compound & symmetry & case & method & remark & result \\
\hline
SnHfO$_{4}$ (010) surface & Cmmm & 13.8 Å film & PBE & - & average nearest-neighbor distance ⟨d$_{NN}$⟩ 2.038 Å; distance between the top and bottom atomic planes of the slab 13.27 Å; minimum interatomic distance 1.984 Å \\
AlIn$_{4}$Sb$_{5}$ & I$\bar{4}$ & - & PBE & - & ΔE$_{f}$ -0.1 eV atom⁻¹ \\
NiPtCoMn & Imma & - & PBE & - & density of electronic states g(E) within roughly 0.4 eV on either side of the Fermi level 1.128 states/eV per atom; spin polarization around the Fermi energy -4.77 %; maximum local spin moment 2.982 Bohr magnetons \\
beta-iron monoboride (001) surface & - & 5.9 Å film & PBEsol & - & surface formation energy 3.2 J m⁻² \\
S-Al$_{2}$CuMg & - & neutral missing Cu atom (VCu), 32-atom cell, from the pure elements & LDA & doubtful: it includes the strain energy of another functional's geometry & E$_{form}$ 1.3 eV \\
Sn$_{2}$PbBaO$_{6}$ (100) surface & I$\bar{4}$2m & 8.8 Å film & PBEsol & - & electron affinity 4.8 eV \\
Ni$_{2}$Ge (dinickel germanide) & P6$_{3}$/mmc & - & PBEsol & - & V/N 11 Å^3/atom \\
Pt2Ga3 & P-3m1 & (0001) surface, 20.9 Å film & WC & doubtful: it includes the strain energy of another functional's geometry & surface formation energy 1.2 J m⁻² \\